At the DFT (r2SCAN) level, substitutional S on the Si sublattice at the Σ5 (210)/[001] STGB in fluorite NiSi2 (Si-site substitution at the site of greatest compression, GB area per solute 1.30 nm²) (remark: not checked against measurements) shows a segregation energy relative to a substitutional site in bulk NiSi2 (negative = favorable segregation) of -0.08 eV. According to PBE0-D3(BJ)//ωB97X-D3(BJ), the gas-phase dissociative ionization e⁻ + Y(MeCp)2 → Y(MeCp) + MeCp⁺ + 2 e⁻ (remark: not checked against measurements; a ground state's spin is unsure) has a 0 K thermochemical limit for the reaction of 12.08 eV. At the r²SCAN+rVV10 level, rutile-structured TiO2 with 2 gallium substituted for titanium and 1 missing oxygen atom per 8 formula units (lowest-energy config. found, film: (001), biaxial strain: +2%, SG P1, axes: ideal rutile with a ≤ b) (remark: not checked against measurements) shows a lattice parameter a of 4.673 angstrom, a lattice parameter b of 4.673 angstrom, a unit-cell edge length c of 2.938 angstrom, a V_cell/Z of 32.06 Å3 and a largest departure of a unit-cell angle from 90° of 1.8 deg. At the B2GP-PLYP-D3(BJ)//ωB97X-D3(BJ) level, the gas-phase ion-pair formation e⁻ + BiI3 → BiI2⁺ + I⁻ + e⁻ (remark: not checked against measurements) shows a 0 K thermochemical limit for the reaction of 6.71 eV. At the r²SCAN+rVV10 level, the etch step (*N)2SiF2 + HF(g) → (*N)SiF3 + *NH (HF breaking the Si-N back bond; once the site has reacted with 1 HF) on NH2/NH-terminated a-Si3N4 (4.3 NH2 nm⁻², 4.3 NH nm⁻²) (cleavage of the 1.73 Å bond of the Si initially coordinated by F at 1.59 and 1.61 Å and N at 1.73 and 1.75 Å, cell area 1.16 nm²) (remark: one patch of a glass that a learned potential made; one site of one small amorphous model; the surface is metastable, as it has a lower form) shows an E_HOMO (slab, before reaction, vs. vacuum) of -4.89 eV and a vacuum-aligned LUMO level of the starting slab of -0.87 eV. At the HSE06-D3//r²SCAN+rVV10 level, HexSH adsorbed on amorphous SiO2 with 4.1 Si-CH3 per nm² (non-dissociative adsorption, θ = 0.69 nm⁻²) (remark: not checked against measurements; one small patch, and a learned potential made the glass) shows an adsorption energy, defined as E(adsorbate/surface) − E(surface) − E(free adsorbate) of -0.74 eV. At the transition-state theory on optB88-vdW//r²SCAN+rVV10 level, the reaction SnCl4 → SnCl3* + Cl* (opening one of the surface's Si-Si bonds) on Si(100)-(2×1):Cl with one Cl per dimer atom (surface cell area 1.18 nm², p = 10 Pa) (remark: r2SCAN+rVV10 missed its lab check on sticking probabilities; a lower path may exist; its electronic state is in doubt; the product can fall back, so it assumes a further step that takes 1 s) shows a log₁₀ of the net reaction rate per surface site (s⁻¹) at 150 °C, side reactions ignored of -25.7, a log₁₀ of the net reaction rate per surface site (s⁻¹) at 250 °C, side reactions ignored of -23.2, a log₁₀ of the net reaction rate per surface site (s⁻¹) at 350 °C, side reactions ignored of -21.5 and a log₁₀ of the net reaction rate per surface site (s⁻¹) at 450 °C, side reactions ignored of -20.2. According to r²SCAN+rVV10 with PBEsol's Born charges and ε∞, La/Al co-substituted Sr3Ti2O7 (Ruddlesden-Popper phase, 1 La replacing Sr and 1 Al replacing Ti in 2 f.u.) (lowest arrangement found, stress-free, space group Amm2, the ideal Ruddlesden-Popper cell's axes a ≤ b, single domain at 0 K and fixed strain) (remark: this method missed its lab check; functionals disagree on whether it's polar) has a static relative permittivity ε_r (lowest principal value) of 29.3, an intermediate principal component of the diagonalized static dielectric tensor of 57.5 and a largest principal component of the total (electronic + ionic) static dielectric tensor of 57.9. At the DFT-PBEsol level, an NbOI2-type monolayer of NbOBr2 (at -2% strain along the halogen-bridged axis with the other axis held, relaxed from a polar start) (remark: the same calculation in r2SCAN+rVV10 missed its lab check) shows a polar displacement of the metals along the metal-oxygen chain axis of 0.102 Å. At the DFT-PBEsol level, MoPt2 (#71) (r2SCAN-optimized geometry with lattice parameters a < b < c) (remark: the lattice has imaginary phonons at 295 K in one or more functionals) shows a G/A (ballistic) across (111) of 1.07 ×10¹⁵ S/m². At the RPBE//r²SCAN+rVV10 level, the removal of one surface atom as SiO(g) on Si0.5Ge0.5(100)-(2×1), with one Cl on each dimer atom, after adsorbing 6.5 O per nm² (1.23 nm² cell) (remark: not checked against measurements; a rebuilt layer, which a real surface needn't reach; an upper bound; one random arrangement of the alloy) shows an energy of removal at the most favourable site found, using surface ligands where any are needed of 3.00 eV. At the ωB97M-V//ωB97X-D3(BJ) level, the gas-phase reaction SnF⁻ → Sn⁻ + F (remark: not checked against measurements) shows a 0 K dissociation energy of 4.86 eV.